First-principles data

InAlP₂ (001) contacted by PdSi; r2SCAN with HSE06 band edges (remark: this method failed a lab check: a barrier's change between two contacts on one III–V crystal; this method failed a lab check: a barrier's change between two nitrides or other such compounds on Si or Ge); electron barrier 1.33 eV; hole barrier 0.900 eV
La₂Hf₂O₇ (110) covered by La₂Zr₂O₇ (110); r2SCAN+rVV10; work of separation 2.84 J/m²; shortest distance across 2.09 Å; interface dipole -0.124 eV
rhombohedral Al₂O₃ (0001) covered by WN (0001); r2SCAN+rVV10 (remark: this method failed a lab check: work of separation); work of separation 2.27 J/m²
YGa2 (I41/amd); r2SCAN; bulk modulus 84 GPa
Fm-3m GeTe(111) on Cmc21 Rb2S3(110); r2SCAN+rVV10 with HSE06 band edges; valence offset (film less substrate) 0.781 eV; conduction offset (film less substrate) -1.33 eV
ZrOS (100) covered by CaMg₂Bi₂ (0001); r2SCAN+rVV10; work of separation 1.63 J/m²; shortest distance across 1.94 Å; interface dipole 0.852 eV
GaAs₀.₃₇₅Sb₀.₆₂₅/Al₀.₈₁₂₅Ga₀.₁₈₇₅As₀.₈₁₂₅Sb₀.₁₈₇₅ interface (substrate: InP(001)); HSE06+SOC; electron barrier from the first layer into the second 0.196 eV; hole barrier from the first layer into the second 0.689 eV; calculated first layer's gap 0.648 eV; calculated second layer's gap 1.53 eV
HoRh (110) on a cubic ZnS (110) substrate; r2SCAN+rVV10 with HSE06 band edges (remark: this method failed a lab check: a barrier's change between two metals on one substrate; 4f levels left out); electron barrier 1.15 eV; hole barrier 2.26 eV